## α-cristobalite SiO2(101) surface with 4.9 single silanol groups per nm², band of the O-H stretch of hydrogen-bonded OH bonded to Si (one mode per cell) at the reacting site before the step Hf-O-H* + Hf(NMe2)4 → Hf-O-Hf(NMe2)3* + HNMe2 (earlier: HfCl4 binds at O-H and loses Cl as HCl, then H2O replaces the grafted group's Cl with OH, releasing HCl (three times)), 1.6 nm² supercell
r2SCAN+rVV10 results
remark: not checked against measurements
IR intensity per cell with the field normal to the surface: 250 km/mol